{"compound": "zirconium disulfide (0001) [P3̄m1] deposited on DyNiSb(100) [F4̄3m], fit 2", "method": "r2SCAN+rVV10", "work of separation [J m⁻²]": 1.30, "closest atomic contact across the interface [Å]": 2.22, "interface dipole [eV]": 1.65}
{"compound": "Ca₃BiN(110) [Pm3̄m] deposited on platinum diphosphide (110) [Pa3̄]", "method": "r2SCAN+rVV10", "work of separation [J m⁻²]": 1.25, "closest atomic contact across the interface [Å]": 2.61, "interface dipole [eV]": -3.21}
{"compound": "I41md NbP(101) on R-3m Ba2NF(0001)", "method": "r2SCAN+rVV10", "remark": "this method failed a lab check: work of separation", "work of separation [J m⁻²]": 1.18}
{"compound": "aluminum antimonide (110) [F4̄3m] deposited on magnesium oxide (100) [Fm3̄m]", "method": "r2SCAN+rVV10", "work of separation [J m⁻²]": 0.400, "closest atomic contact across the interface [Å]": 1.84, "interface dipole [eV]": 2.20}
{"compound": "neodymium(0001) [P6₃/mmc] deposited on niobium nitride (100) [Fm3̄m]", "method": "r2SCAN+rVV10", "work of separation [J m⁻²]": 2.34, "closest atomic contact across the interface [Å]": 2.45, "work function difference (film minus the substrate) [eV]": 0.244}
{"compound": "antimony(0001) deposited on hafnium nitride (001)", "method": "r2SCAN+rVV10", "work of separation [J m⁻²]": 1.23, "work of adhesion W_ad (at most 2γ_metal) [J m⁻²]": 0.601, "contact angle θ [deg]": 0, "interfacial spacing d [Å]": 2.81}
{"compound": "lanthanum lutetium oxide (100) [Pnma] deposited on NaErS₂(101̄4) [R3̄m]", "method": "r2SCAN+rVV10", "work of separation [J m⁻²]": 1.06, "closest atomic contact across the interface [Å]": 2.14, "interface dipole [eV]": -0.393}
{"compound": "Fm-3m LaSb(100) on Pnma SrZnO2(101)", "method": "r2SCAN+rVV10", "remark": "this method failed a lab check: work of separation", "work of separation [J m⁻²]": 1.03}
{"compound": "NbRuSb(110) [F4̄3m] deposited on boron arsenide (110) [F4̄3m]", "method": "r2SCAN+rVV10", "work of separation [J m⁻²]": 2.03, "closest atomic contact across the interface [Å]": 2.22, "interface dipole [eV]": -0.796}
{"compound": "cesium fluoride (100) [Fm3̄m] deposited on lead selenide (100) [Fm3̄m], fit 2", "method": "r2SCAN+rVV10", "work of separation [J m⁻²]": 0.275, "closest atomic contact across the interface [Å]": 2.45, "interface dipole [eV]": -2.07}
{"compound": "Hf₅Te₄(110) [I4/m] deposited on molybdenum phosphide (101̄0) [P6̄m2], fit 3", "method": "r2SCAN+rVV10", "work of separation [J m⁻²]": 1.53, "closest atomic contact across the interface [Å]": 2.57, "work function difference (film minus the substrate) [eV]": -1.88}
{"compound": "SrPd₅(101̄0) [P6/mmm] deposited on indium phosphide (110) [F4̄3m]", "method": "r2SCAN+rVV10", "remark": "this method failed a lab check: work of separation", "work of separation [J m⁻²]": 2.83}
{"compound": "aluminum phosphide (110) [F4̄3m] deposited on RbNdS₂(101̄1) [R3̄m]", "method": "r2SCAN+rVV10", "work of separation [J m⁻²]": 0.530, "closest atomic contact across the interface [Å]": 2.32, "interface dipole [eV]": 2.21}
{"compound": "P61 In2Se3(10-10) on Pmn21 Ag3PS4(010)", "method": "r2SCAN+rVV10", "work of separation [J m⁻²]": 0.382, "closest atomic contact across the interface [Å]": 2.60, "interface dipole [eV]": -0.140}
{"compound": "copper(100) [Fm3̄m] deposited on manganese(II) fluoride (100) [P4₂/mnm]", "method": "r2SCAN+rVV10", "remark": "this method failed a lab check: work of separation", "work of separation [J m⁻²]": 0.736}
{"compound": "bismuth(0001) deposited on rutile-type silica(110)", "method": "r2SCAN+rVV10", "remark": "this method failed a lab check: a work of adhesion's change between two substrates", "work of separation [J m⁻²]": 0.340, "work of adhesion W_ad (at most 2γ_metal) [J m⁻²]": 0.344, "contact angle θ [deg]": 84.0}
{"compound": "calcium cyanamide (011̄2) [R3̄m] deposited on praseodymium nitride (100) [Fm3̄m]", "method": "r2SCAN+rVV10", "work of separation [J m⁻²]": 0.899, "closest atomic contact across the interface [Å]": 2.63, "interface dipole [eV]": -0.166}
{"compound": "Ag₂BaS₂(101̄1) [P3̄m1] deposited on La₃TaO₇(110) [Cmcm]", "method": "r2SCAN+rVV10", "work of separation [J m⁻²]": 1.30, "closest atomic contact across the interface [Å]": 2.45, "interface dipole [eV]": 1.46}
{"compound": "P4/nmm Ta2Se(001) on Cmc21 Bi2SiO5(100)", "method": "r2SCAN+rVV10", "remark": "this method failed a lab check: work of separation", "work of separation [J m⁻²]": 0.366}
{"compound": "gadolinium niobate (010) [C2/c] deposited on zirconium molybdate (111̄) [C2/c]", "method": "r2SCAN+rVV10", "work of separation [J m⁻²]": 1.63, "closest atomic contact across the interface [Å]": 2.13, "interface dipole [eV]": -0.452}
{"compound": "manganese telluride (101̄2) [P6₃/mmc] deposited on AlGaN₂(010) [Pmc2₁] [wurtzite (10-10)]", "method": "r2SCAN+rVV10", "work of separation [J m⁻²]": 1.25, "closest atomic contact across the interface [Å]": 1.99, "interface dipole [eV]": 0.124}
{"compound": "Na₃AgO₂(110) [Ibam] deposited on gallium oxide (100) [C2/m]", "method": "r2SCAN+rVV10", "work of separation [J m⁻²]": 1.28, "closest atomic contact across the interface [Å]": 1.89, "interface dipole [eV]": -2.48}
{"compound": "P63/mmc Li3As(0001) on F-43m AlSb(111)A, fit 2", "method": "r2SCAN+rVV10", "work of separation [J m⁻²]": 1.33, "closest atomic contact across the interface [Å]": 2.48, "interface dipole [eV]": -1.36}
{"compound": "MgPdF₆(0001) [R3̄] deposited on molybdenum diselenide (0001) [P6₃/mmc]", "method": "r2SCAN+rVV10", "work of separation [J m⁻²]": 0.460, "closest atomic contact across the interface [Å]": 2.84, "interface dipole [eV]": 2.99}